Crystal & Space group & System & Theory & Remark & Result & experimental value \\
\hline
Ta3W2Mo & P4/mmm & (110) surface, 9.1 Å film & GGA-PBEsol & - & near-Fermi-level density of states (DOS, window half-width ≈ 0.2 eV) 0.865 states/eV per atom & - \\
MgSc$_{4}$Al$_{5}$ & P4/mmm, No. 123 & (101) slab, slab thickness = 12.5 Å & HSE & doubtful: it includes the strain energy of another functional's geometry & E$_{surf}$ 1.41 J/m² & - \\
ZnTe & P6$_{4}$22, No. 181 & (11$\bar{2}$0) slab, slab thickness = 11.4 Å & r2SCAN+rVV10 & - & ionization potential (IP) 5.03 eV & ZnTe (cubic): ionisation energy = 5.76 eV (298 K, photoelectric threshold) \\
Hf$_{2}$Ti$_{2}$GeSi$_{7}$ & C2, No. 5 & neutral vacant Si site ($\mathrm{Va_{Si}}$) (next to 1 Ge, 3 Hf, 4 Si and 2 Ti), periodic cell with 24 atoms & GGA-PBEsol & - & near-Fermi-level density of states (DOS, window half-width ≈ 0.4 eV) 0.466 states/eV per atom & - \\
Sc2CdSnO6 & R3 & neutral Sc vacancy (site 1 of 2), 40-atom cell & GGA-PBEsol & - & total spin moment per cell 3 Bohr magnetons; maximum local spin moment 0.467 Bohr magnetons & - \\
Hf$_{4}$TaC$_{3}$N$_{2}$ & Cm, No. 8 & neutral vacant Hf site ($\mathrm{Va_{Hf}}$) (site 2 of 4), periodic cell with 30 atoms & MGGAC & - & near-Fermi-level density of states (DOS, window half-width ≈ 0.4 eV) 0.177 states/eV per atom & - \\
Co$_{3}$Ni & I4/mmm, No. 139 & (100) slab, slab thickness = 3.5 Å & HSE & doubtful & electron work function 4.24 eV & - \\
HfVSnS6 & Cm & sheet, 1 layer & N12 & - & maximum local spin moment 0.963 Bohr magnetons & - \\
ScPdIn$_{2}$ & C2/m, No. 12 & (110) slab, slab thickness = 11.2 Å & GGA-PBEsol & - & near-Fermi-level density of states (DOS, window half-width ≈ 0.2 eV) 0.692 states/eV per atom & - \\
Cd2HgZn2S5 & Cm & neutral Cd vacancy (site 2 of 2), 30-atom cell, from the pure elements & GGA-PBEsol & - & E$_{f}$ 3.70 eV & - \\
BaSrW2O8 & I-4 & - & r²SCAN & - & K$_{0}$ 68 GPa & - \\
IrPb$_{4}$ & P4/nbm, No. 125 & - & rev-vdW-DF2 & - & 589 nm reflectivity 61.83 %; optical constant n at 589 nm 2.949; 589 nm extinction coefficient 3.912; optical constant n at 193 nm 0.687; 193 nm extinction coefficient 2.096 & - \\
α-HfSb$_{2}$ & - & (010) slab, slab thickness = 18.7 Å & SG4 & - & near-Fermi-level density of states (DOS, window half-width ≈ 0.2 eV) 0.498 states/eV per atom & - \\
USi & Pnma, No. 62 & (010) slab, slab thickness = 5.2 Å & GGA-PBEsol & - & near-Fermi-level density of states (DOS, window half-width ≈ 0.2 eV) 2.024 states/eV per atom; spin polarization around the Fermi energy 31.85 % & - \\
chalcopyrite CdSnSb$_{2}$ & - & (110) slab, slab thickness = 18.4 Å & r2SCAN+SOC & - & ionization potential (IP) 4.63 eV & - \\
V$_{2}$S & P4/nmm, No. 129 & - & rVV10 & - & near-Fermi-level density of states (DOS, window half-width ≈ 0.2 eV) 0.832 states/eV per atom & - \\